DFT (r2SCAN) run on U3Ga5 (space group Cmcm) finished: density of states at the Fermi energy = 0.67 per eV per atom
DFT (r2SCAN) run on YPtCrO6 (space group P-31c, No. 163) finished: density of states at the Fermi energy = 0.40 per eV per atom
DFT (r2SCAN) run on La4ScMg (space group P4/mmm, No. 123) finished: density of states at the Fermi energy = 0.92 per eV per atom
DFT (r2SCAN) run on LaIr2Si2N (space group I4/mmm, No. 139) finished: density of states at the Fermi energy = 0.32 per eV per atom
DFT (r2SCAN) run on LaRh2Bi3 (space group Pmc21) finished: density of states at the Fermi energy = 0.63 per eV per atom
DFT (r2SCAN) run on YScPt4In2 (space group P-6m2, No. 187) finished: density of states at the Fermi energy = 0.56 per eV per atom
DFT (r2SCAN) run on Hf4CoGe (space group I422, No. 97) finished: density of states at the Fermi energy = 0.69 per eV per atom
DFT (r2SCAN) run on Y4CuAg3 (space group P4/mmm, No. 123) finished: density of states at the Fermi energy = 0.55 per eV per atom
DFT (r2SCAN) run on Na5Cu3(PO4)4 (space group P-1, No. 2) finished: density of states at the Fermi energy = 0.072 per eV per atom
DFT (r2SCAN) run on La2Pd3InAl4 (space group P-4m2, No. 115) finished: density of states at the Fermi energy = 0.59 per eV per atom
DFT (r2SCAN) run on Mg3ZnGa2 (space group Ibam) finished: density of states at the Fermi energy = 0.30 per eV per atom
DFT (r2SCAN) run on Co2Ni5Rh (space group Pbam, No. 55) finished: density of states at the Fermi energy = 0.77 per eV per atom
DFT (r2SCAN) run on Ta5NbRu6 (space group Immm, No. 71) finished: density of states at the Fermi energy = 0.63 per eV per atom
DFT (r2SCAN) run on Ni7Ge4 (space group P-6m2, No. 187) finished: density of states at the Fermi energy = 0.63 per eV per atom
DFT (r2SCAN) run on SrRh6Se8 (space group R-3, No. 148) finished: density of states at the Fermi energy = 0.45 per eV per atom
DFT (r2SCAN) run on ordered Ba0.5Sr0.5Zn (space group P4/mmm, No. 123) finished: density of states at the Fermi energy = 0.66 per eV per atom